DFT results

* tetragonal Ag1 In1 Mn2 Te4 [I-42m], ε_biax = -0.75% in the (001) plane: PBEsol total magnetic moment per atom 0.00 μB/atom